formula  space group  case  experiment  method  remark  result
rhombohedral Zr3C2  R-3m  (11-20) face, 9.9 Å thin film  -  LDA  -  density of states within about 0.2 eV of the Fermi level 0.683 states/eV per atom
orthorhombic Co5NiB2  Pmn2_1  -  -  r2SCAN  -  density of states within about 0.4 eV of the Fermi level 0.782 states/eV per atom; spin polarisation near the Fermi level -61.57 %; largest spin moment on one atom 1.589 μB
BeGeN2  -  (110) thin film, thickness ≈ 7 Å, indices referred to the ordered cell  -  HSE06  -  electron affinity 3.57 eV
rhombohedral MnBi2GeS6  R3  Cd_Bi defect (site 1 of 2), substituted fraction x = 1/6  -  BEEF-vdW  not the ground state; doubtful: the moment doesn't fit the electron count, so bands are partly filled on this k-mesh  computed gap between filled and empty levels 0.000 eV
rhombohedral Ni3Ge2  R-3m  (0001) face, 12.2 Å thin film  -  PET-OMat-S (machine-learned potential)  -  surface energy 1.25 J/m²
monoclinic HfZr2VTe8  P2/m  -  -  PBEsol+DMFT  -  largest lasting moment of a d shell in the paramagnet 1.896 μB; largest instantaneous moment of a d shell 2.452 μB
orthorhombic Rb2Mn3Se4  Ibam  neutral Mn_i defect, 36 atoms per supercell  -  HLE16  not the ground state  net spin moment of the cell 63 μB; largest spin moment on one atom 4.558 μB
La2Cu5Au  Amm2  -  -  PET-OMat-S (machine-learned potential)  -  bulk modulus 76 GPa
Ti2CuAl3  P63/mmc  -  -  EAM (force field)  doubtful: it relaxed to a cell whose proportions differ from the given one's by over 8%  shear modulus (Hill average) 21.50 GPa; Young's modulus (Hill average) 58.60 GPa; elastic constant C11 101.6 GPa; elastic constant C12 52.31 GPa; elastic constant C13 57.78 GPa; elastic constant C33 100.5 GPa
tetragonal Sr2Au7Zn  P-4m2  neutral V_Au defect (site 2 of 5), 30-atom simulation cell, with respect to the elemental phases  -  PET-OMat-S (machine-learned potential)  -  formation energy 0.59 eV
AgSbO3  C2/m  -  AgSbO3 (phase not stated): band gap = 2.58 eV  DD-RSH-CAM  -  computed widest gap near the Fermi level 3.346 eV; computed gap between filled and empty levels 3.346 eV
monoclinic LaFeCuAl5  C2  -  -  WC  -  computed band gap 0.00 eV
monoclinic Ni5O8  C2/m  (100) face, 4.5 Å thin film  -  r2SCAN  not the ground state  electron affinity 4.96 eV
monoclinic Sr2ZrSnO6  C2/m  neutral V_Sr defect, 30 atoms per supercell  -  r2SCAN  -  net spin moment of the cell 2 μB; largest spin moment on one atom 0.227 μB
tetragonal ZrGa2Al  I-4m2  -  -  HISS  -  density of states within about 0.2 eV of the Fermi level 0.227 states/eV per atom; mean Fermi velocity 9.045 10⁵ m/s
cubic CaAu7  Fm-3m  neutral V_Au defect (next to 10 Au and 2 Ca), 32 atoms per supercell  -  r2SCAN  -  mean outward shift of the defect site's first shell of neighbours -0.074 Å; largest shift of a host atom 0.405 Å
monoclinic CaYAgS3  P2_1/m  (100) face, 21.9 Å thin film  -  HISS  -  computed smallest direct gap 2.045 eV
Al6SbPAs4  Cm  -  -  PBEsol  -  density 3.626 g/cm³; mean distance to the nearest neighbour 2.440 Å; lattice constant a 7.008 Å; lattice constant b 12.15 Å; lattice constant c 7.007 Å; β of the conventional cell 109.4 °
monoclinic manganese disulfide  Pm  neutral V_S defect (site 2 of 4), Mn-rich limit, 24-atom supercell  -  MACE-MPA-0 (machine-learned potential)  doubtful: it includes the strain energy of another functional's geometry  formation energy -0.13 eV
tetragonal ZrPd2Al5  I4/mmm  (100) face, 6.1 Å thin film  -  optB88-vdW  doubtful  density of states within about 0.2 eV of the Fermi level 0.524 states/eV per atom
trigonal Y3PdAg2  P-3m1  (11-20) face, 7.5 Å thin film  -  HSE06  -  density of states within about 0.2 eV of the Fermi level 0.723 states/eV per atom
TlTaF6  Fm-3m  V substituting for Ta, 1 in 4  -  HSE06  -  computed gap between filled and empty levels 3.144 eV
cubic Mo3Sb  Pm-3n  -  -  PBEsol  -  highest zone-centre vibration of the computed cell 245.4 cm⁻¹; Poisson's ratio (Hill average) 0.311; longitudinal speed of sound in a polycrystal 5.980 km/s; transverse speed of sound in a polycrystal 3.133 km/s; elastic Debye temperature 412.6 K
tetragonal RbLiCl2  P4/nmm  neutral Cl_i defect, 32 atoms per supercell  -  evGW0@r2SCAN  -  computed gap between filled and empty levels 3.941 eV
orthorhombic Ga3AlPAs3  Pmm2  neutral Ga_P defect, 32-atom simulation cell, with respect to the elemental phases  -  mBEEF  doubtful: it includes the strain energy of another functional's geometry  formation energy 3.21 eV
monoclinic ScInS3  P2_1/m  freestanding sheet, number of layers: 1  -  LDA  doubtful: it includes the strain energy of another functional's geometry  formation energy -1.34 eV per atom
tetragonal Ru4Al  I4/m  -  -  r2SCAN  -  lattice constant a 6.021 Å; lattice constant c 3.776 Å; density 10.46 g/cm³; mean distance to the nearest neighbour 2.648 Å; mean distance from Al to its 12 nearest neighbours 2.694 Å
Pd2NiTe6  P-31m  (10-10) surface, 17.9 Å film  -  r2SCAN  -  surface energy 0.59 J/m²
hexagonal Ti4SnC2P  P-6m2  -  -  LDA  -  computed band gap 0.00 eV
orthorhombic germanium disulfide  Fdd2  Ti_Ge defect (site 1 of 2), substituted fraction x = 1/12  undoped GeS2 (phase not stated): band gap = 3.4 eV  LDA  -  computed widest gap near the Fermi level 1.294 eV; computed gap between filled and empty levels 1.294 eV
trigonal BaSrAg2Zn2  P-3m1  neutral V_Zn defect, 24-atom simulation cell, with respect to the elemental phases  -  HSE06  doubtful: it includes the strain energy of another functional's geometry  formation energy 0.43 eV
Sn4PtSe10  P-3m1  neutral Se interstitial, 45-atom cell, from the pure elements  -  r2SCAN+rVV10  doubtful: the cells may differ in a second way, such as a distortion that only some of them made, so their differences needn't come from the stated change  formation energy 1.35 eV